DFT results

| Compound | Symmetry | System | Method | Remark | Result |
|---|---|---|---|---|---|
| low-density amorphous InGaZnO4 (4.75 g/cm³) | - | O atom (of a hydroxyl; neighbours Ga at 1.87 Å (which has 4 O), Ga at 1.90 Å (4 O); H at 1.000 Å; 1.0 Å from the defect) at interstitial H (charge +1; as a hydroxyl; nearest metals Ga at 2.5 Å, Ga at 2.5 Å, Zn at 2.6 Å, In at 2.9 Å and In at 3.2 Å) | LAK ΔSCF on r²SCAN geometries | a learned potential made the glass; the structure isn't a minimum in HSE06; without the cell's charged background, about 0.2 eV higher per unit of positive charge | core-level O 1s binding-energy shift (relative to its element's mean in the defect-free film) 2.12 eV |
| amorphous indium gallium zinc oxide with an atomic ratio of In:Ga:Zn = 1:3:2 | - | O atom (neighbours Ga at 1.88 Å (which has 4 O), Ga at 2.02 Å (5 O), In at 2.17 Å (6 O)), defect-free, quenched sample 3 | HSE06 ΔSCF on r²SCAN geometries | not checked against measurements; a learned potential made the glass | core-level O 1s binding-energy shift (relative to its element's mean in the defect-free film) -0.29 eV |
| α-cristobalite SiO2(101) slab with single (Q3) silanols at a coverage of 4.9 nm⁻² | - | O atom (bonded to C and Al; accepting an H bond from O; one of 2 alike) of intact adsorbed Al(OiPr)3, coverage 0.61 per nm² | HSE06 ΔSCF on r²SCAN+rVV10 geometries | not checked against measurements | core-level O 1s binding-energy shift (relative to O bonded to C and Al in gaseous Al(OiPr)3) -0.42 eV |
| amorphous Ga2O3 | - | O atom (neighbours Ga at 1.77 Å (which has 4 O), Ga at 1.89 Å (5 O), Ga at 1.96 Å (3 O); 3.34 Å from the defect) at an O vacancy holding one H (charge -1; as H on metal; the missing O was bonded to 3 Ga; nearest metals Ga at 1.7 Å, Ga at 1.9 Å, Ga at 2.3 Å, Ga at 3.4 Å and Ga at 3.6 Å) | HSE06 ΔSCF on r²SCAN geometries | not checked against measurements; a learned potential made the glass; metals trap two of the electrons, and in HSE06 such forms are almost never as stable as charge +1; without the cell's charged background, about 0.2 eV higher per unit of positive charge | core-level O 1s binding-energy shift (relative to its element's mean in the defect-free film) -0.85 eV |
| monoclinic HfO2 | P21/c | Sn on Hf's site next to interstitial H, charge +1, atom: O with 1 H at 0.98 Å, 1 Sn at 2.17 Å and 2 Hf at 2.20 to 2.27 Å, 1.0 Å from the defect | r²SCAN ΔSCF | such values missed their lab check | core-level O 1s binding-energy shift (relative to the same site in the perfect crystal) 2.63 eV; core-level O 1s binding-energy shift (relative to the mean over O's sites in the perfect crystal) 2.39 eV; initial-state part of the O 1s shift (relative to the same site in the perfect crystal) 2.06 eV; final-state (screening) part of the O 1s shift (relative to the same site in the perfect crystal) 0.57 eV |
| amorphous indium gallium zinc oxide with an atomic ratio of In:Ga:Zn = 4:1:1 | - | O atom (neighbours Ga at 1.87 Å (which has 5 O), In at 2.10 Å (6 O), In at 2.10 Å (5 O); 2.39 Å from the defect) at an O vacancy (charge +2; the missing O was bonded to 3 In and 1 Zn; nearest metals In at 2.4 Å, In at 2.4 Å, In at 2.5 Å, Zn at 2.5 Å and Zn at 3.2 Å) | HSE06 ΔSCF on r²SCAN geometries | not checked against measurements; a learned potential made the glass; without the cell's charged background, about 0.2 eV higher per unit of positive charge | core-level O 1s binding-energy shift (relative to its element's mean in the defect-free film) 0.63 eV |
| La-doped HfO2/SiO2/Si(001) | - | O atom (bonded to 2 Si at 1.61 to 1.69 Å with an angle of 134°; 3.5 Å from the defect's centre; 0.9 Å into the amorphous SiO2 from the Si/SiO2 interface at the channel's lower face) at a Si dangling bond (backed by three Si) (charge -1; 0.4 Å into the Si from the Si/SiO2 interface at the channel's lower face) in a stack | PBEsol ΔSCF on HSE06 geometries | atoms' shifts narrowly missed their lab check; one small model of the interface | core-level O 1s binding-energy shift (relative to the same atom without the defect) -0.41 eV; initial-state part of the O 1s shift (relative to the same atom without the defect) -0.38 eV; final-state (screening) part of the O 1s shift (relative to the same atom without the defect) -0.03 eV |
| clean Ir(111) | - | O atom (in CO; bonded to C) of reacted COS (split into CO (on Ir) and S (on Ir)), coverage 0.98 per nm² | PBEsol ΔSCF on r²SCAN+rVV10 geometries | not checked against measurements; other products may be lower | core-level O 1s binding-energy shift (relative to O bonded to C in gaseous COS, after adding the adsorbate-free surface's work function) -2.61 eV |
| hydroxyl-covered wurtzite-type ZnO(0001) bearing 5.6 bridge-bonded OH groups per square nanometer | - | O atom (bonded to H and C, and to Zn of the surface; accepting an H bond from O, donating an H bond to O) of intact adsorbed EtOH, coverage 0.92 per nm² | r²SCAN ΔSCF on r²SCAN+rVV10 geometries | not checked against measurements; the slab has an unscreened polarization field; at best metastable, as a reacted form is lower; a bond of the surface opens | core-level O 1s binding-energy shift (relative to O bonded to H and C in gaseous EtOH) -3.22 eV; initial-state part of the O 1s shift (relative to O bonded to H and C in gaseous EtOH) -0.87 eV; final-state (screening) part of the O 1s shift (relative to O bonded to H and C in gaseous EtOH) -2.35 eV |
| clean Ru(0001) | - | O atom (bonded to C and Al, and to Ru of the surface) of intact adsorbed AlMe2(OiPr), coverage 0.99 per nm² | r²SCAN ΔSCF on r²SCAN+rVV10 geometries | not checked against measurements; at best metastable, as a reacted form is lower | core-level O 1s binding-energy shift (relative to O bonded to C and Al in gaseous AlMe2(OiPr), after adding the adsorbate-free surface's work function) -0.34 eV; initial-state part of the O 1s shift (relative to O bonded to C and Al in gaseous AlMe2(OiPr), after adding the adsorbate-free surface's work function) 2.31 eV; final-state (screening) part of the O 1s shift (relative to O bonded to C and Al in gaseous AlMe2(OiPr), after adding the adsorbate-free surface's work function) -2.65 eV |
| HfO2/SiO2/Si0.75Ge0.25(001) (channel strained to Si) | - | O atom (bonded to 2 Si at 1.61 to 1.64 Å with an angle of 124°; 2.4 Å into the amorphous SiO2 from the SiO2/HfO2 interface nearest the channel's lower face) in a stack | PBEsol ΔSCF on HSE06 geometries | atoms' shifts narrowly missed their lab check; one small model of the interface; the alloy is an ordered stand-in | core-level O 1s binding-energy shift (relative to the mean line inside the amorphous SiO2 on the channel's upper face) -0.23 eV; initial-state part of the O 1s shift (relative to the mean line inside the amorphous SiO2 on the channel's upper face) -0.26 eV; final-state (screening) part of the O 1s shift (relative to the mean line inside the amorphous SiO2 on the channel's upper face) 0.03 eV |
| structural model 2 of SiO2 on (001)-oriented Si | - | O atom (bonded to 2 Si at 1.61 to 1.65 Å with an angle of 138°; 2.4 Å from the defect's centre; 0.3 Å into the amorphous SiO2 from the interface) at an O vacancy with added H (charge 0; spin moment 1 μB; 1.1 Å into the Si from the interface) in a stack | PBEsol ΔSCF on HSE06 geometries | atoms' shifts narrowly missed their lab check; one small model of the interface; the mean of any spin-split line; the passivant doesn't stay bonded at the defect | core-level O 1s binding-energy shift (relative to the same atom without the defect) -0.08 eV |